Crystal & Symmetry & System & Theory & Result \\
\hline
2H-SiC & - & (11$\bar{2}$0)-plane biaxial strain: +1.5% & r²SCAN & energy relative to the unstrained cell 8.189 meV/atom; mean in-plane stress, positive in tension 8.349 GPa \\
reidite-type HfSiO$_{4}$ & - & (110)-plane biaxial strain: +2.4% & r²SCAN & energy relative to the unstrained cell 15.36 meV/atom; mean in-plane stress, positive in tension 10.19 GPa \\
geikielite (MgTiO$_{3}$) & - & -4.5% uniaxial strain parallel to [0001] & MS1 & energy relative to the unstrained cell 16.84 meV/atom; uniaxial stress, positive in tension -11.38 GPa \\
Tl$_{3}$TeBr & C2/m & (100)-plane biaxial strain: -3% & GGA-PBEsol & energy relative to the unstrained cell 4.499 meV/atom; mean in-plane stress, positive in tension -0.745 GPa \\
Mg$_{2}$Zn$_{3}$S$_{4}$Te & R3m & (0001)-plane biaxial strain: +1.5% & DFT-LDA & energy relative to the unstrained cell 3.621 meV/atom; mean in-plane stress, positive in tension 1.718 GPa \\
hexagonal ZnTe & P6$_{3}$mc & shear strain of +2.4% between the [11$\bar{2}$0] and [0001] directions & MACE-MPA-0 (machine-learned potential) & energy relative to the unstrained cell 0.956 meV/atom; shear stress 0.425 GPa \\
ZnMoN2 & P63/mmc & -0.75% biaxial strain in the (10-10) plane & TM & energy relative to the unstrained cell 1.985 meV/atom; mean in-plane stress, positive in tension -4.182 GPa \\
Li$_{2}$GeMoN$_{4}$ & I$\bar{4}$ & (001)-plane biaxial strain: +2% & PET-OMAD-S (machine-learned potential) & energy relative to the unstrained cell 2.787 meV/atom; mean in-plane stress, positive in tension 1.944 GPa \\
CdAlSiN$_{3}$ & P2$_{1}$ & (100)-plane biaxial strain: -3% & SevenNet-0 (machine-learned potential) & energy relative to the unstrained cell 21.53 meV/atom; mean in-plane stress, positive in tension -9.943 GPa \\
Ca$_{2}$N$_{2}$S & C2/c & -0.8% uniaxial strain parallel to [010] & HSE & energy relative to the unstrained cell 0.180 meV/atom; uniaxial stress, positive in tension -0.391 GPa \\
Ba2BeN2 & I4/mmm & +1.5% uniaxial strain along [100], other dimensions held & MACE-MPA-0 (machine-learned potential) & energy relative to the unstrained cell 1.200 meV/atom; uniaxial stress, positive in tension 1.214 GPa \\
delafossite YCuO$_{2}$ & R$\bar{3}$m & (11$\bar{2}$0)-plane biaxial strain: +2%, cell clamped out of plane & MACE-MPA-0 (machine-learned potential) & energy relative to the unstrained cell 11.76 meV/atom; mean in-plane stress, positive in tension 5.732 GPa \\